Calculations on a self-trapped hole in WZn2O4 in C2/c, no. 15 with DFT (r2SCAN) (remark: no self-trapped carrier was found) yield a polaron self-trapping energy of 0.00 eV.

Calculations on a missing germanium atom (v_Ge) in zinc-blende SiGe in F-43m, no. 216 (compositionally ordered alloy) with hybrid DFT (HSE06) (remark: v_Ge(-1) can rearrange into a lower defect; another spin is within 0.1 eV) yield a μ_spin(q = -1) of 1 μ_B.

With hybrid DFT (HSE06), we obtain for F on O's site next to Mg on Hf's site in HfO2 in Pca21 a metastable ε(0/−) − E_v of 0.81 eV, a metastable E_c − ε(0/−) of 5.28 eV, a metastable ε(−/2−) − E_v of 5.92 eV, a metastable E_c − ε(−/2−) of 0.17 eV, a metastable ε(2−/3−) − E_v of 5.63 eV and a metastable E_c − ε(2−/3−) of 0.46 eV.

With r²SCAN with HSE06 band edges, we obtain for lithium substituting for zinc (Li_Zn) in ZnNaP in P4/nmm, no. 129 (at the chemical potential limit most favorable to the defect) a defect formation enthalpy with the Fermi energy at midgap of -0.62 eV.

Calculations on In on S's site in AgIn5S8 in F-43m (site 16e at 0.38 0.38 0.38) with r²SCAN with HSE06 band edges (remark: further charges may be stable) yield an ε(3+/2+) − E_v of 0.85 eV, an E_c − ε(3+/2+) of 0.10 eV, an ε(2+/+) − E_v of 0.90 eV, an E_c − ε(2+/+) of 0.05 eV, an ε(+/0) − E_v of 0.94 eV and an E_c − ε(+/0) of 0.01 eV.

With r²SCAN with HSE06 band edges, we obtain for a calcium self-interstitial (Ca_i) in orthorhombic Ca2Si in Pnma, no. 62 (remark: further charges may be stable) an ε(2+/+) − E_v of 0.68 eV, an E_c − ε(2+/+) of 0.03 eV, an ε(+/0) − E_v of 0.70 eV and an E_c − ε(+/0) of 0.01 eV.

Calculations on the (201) surface of CsSbF4 in Pbam (ending in half a plane of F over F) with DFT (r2SCAN) yield a surface energy γ of 0.2 J/m^2.

Calculations on GaNiNd3S7 (10-10) in P6_3, no. 173 (outermost layer a half-occupied layer of Ni, subsurface 2 S, from the bulk band edges) with DFT (r2SCAN) (remark: 4f levels left out) yield an ionisation energy of 5.8 eV.